Simulation summary

According to GGA-PBEsol, Cd₅HgO₆ (cadmium mercury oxide) (C2/m, no. 12) (remark: without LO-TO splitting) has a highest Γ-point phonon frequency of 417 1/cm. According to MACE-MPA-0+D3(BJ) (machine-learned potential), C6N6O3 (P63/m) (remark: without LO-TO splitting) has a highest Γ-point phonon frequency of 2180 1/cm. According to GGA-PBEsol, intermetallic BaPdAgGa (R3m, no. 160) (remark: without LO-TO splitting) has a highest Γ-point phonon frequency of 182 1/cm. According to PET-OMat-S (machine-learned potential), intermetallic Ni₃AuSn₂ (P3̄m1, no. 164) (remark: without LO-TO splitting) has a highest Γ-point phonon frequency of 209 1/cm.